Computed values

Calculations on vacancy-ordered double perovskite Cs2SnCl6 (space group Fm-3m) with HSE03 yield a calculated band gap Eg of 3.76 eV. When it is measured, the band gap is 3.9 eV (vacancy-ordered double perovskite). Calculations on triclinic C4H5N3O2 (space group P1) (at 1 GPa) with rVV10 yield a calculated band gap Eg of 1.87 eV.